When Ag₃Te (I4/mmm) is calculated with PET-OMAD-S (machine-learned potential), the energy of formation is 0.04 eV/atom.
We ran DFT-PBEsol on Zr₂Ir₃In₂ (R3̄m) and found that its energy of formation is -0.61 eV/atom.
When Ir₃Rh₃Al₈ (Pm) is calculated with PET-MAD-S 1.6 (machine-learned potential), the energy of formation is -0.93 eV/atom.
We ran MACE-MPA-0 (machine-learned potential) on I at the Br position in ThBrCl (P2₁/m) (1 out of 8) (remark: doubtful: it includes the strain energy of another functional's geometry) and found that its substitution energy is 0.53 eV.
When ordered PtSe₁.₈Te₀.₂ (Cm) is calculated with r2SCAN+D3(BJ), the density of states within about 0.4 eV of the Fermi level is 0.252 states/eV per atom.
We ran hybrid DFT (HSE06) on a thin film exposing the (001) face of CmAs (approximately 12 Å thick) and found that its work function is 3.90 eV.
We ran r2SCAN+SOC on a neutral N interstitial in CaPt2O4 (P42/mmc) (28-atom cell, from the pure elements) (remark: doubtful: it includes the strain energy of another functional's geometry) and found that its defect formation energy is 2.57 eV.
When a two-dimensional crystal of SnZrBr₆ (C2/m) (layer number N = 1) is calculated with DFT (LDA), the electron affinity is 4.65 eV.
We ran DFT (r2SCAN) on Sn at the Bi position in Sc₄ZrNi₂Bi (Fmmm) (1 out of 4) and found that its substitution energy is 0.02 eV.
When Mg₄CeNdSi₄ (I4/mmm) is calculated with hybrid DFT (HSE06) (remark: doubtful: it includes the strain energy of another functional's geometry), the energy of mixing from Mg2CeSi2 and Mg2NdSi2 in the P4/mmm structure is -1.665 meV/atom.
We ran optB88-vdW on the (101̄1) Ba₂Ca₇ surface (P3̄1m) (10.1 Å slab) and found that its work function is 1.23 eV.
We ran rev-vdW-DF2 on the (112̄0) SrPtSb surface (P6̄m2) (9.0 Å slab) and found that its work function is 3.93 eV.
When TiMo₃STe₇ (Pm) is calculated with r2SCAN+rVV10, the density of states within about 0.4 eV of the Fermi level is 0.454 states/eV per atom.
When Be2Zn5Hg3Te10 (Pm) is calculated with DFT (r2SCAN), the onset of strong absorption (10 per μm) is 2.212 eV, the reflectance at 589 nm is 31.14 %, the refractive index at 589 nm is 3.470, the extinction coefficient at 589 nm is 0.421, the refractive index at 193 nm is 1.613 and the extinction coefficient at 193 nm is 2.394.
When a thin film exposing the (001) face of Ba₃Pd₃Cu (≈15-Å-thick layer with the outermost Pd substituted by Rh, indices in the ordered crystal's lattice basis) is calculated with hybrid DFT (HSE06), the density of states within about 0.2 eV of the Fermi level is 0.380 states/eV per atom.
We ran MACE-MPA-0 (machine-learned potential) on RbSnCl₂I (P1̄) and found that its bulk modulus is 8 GPa.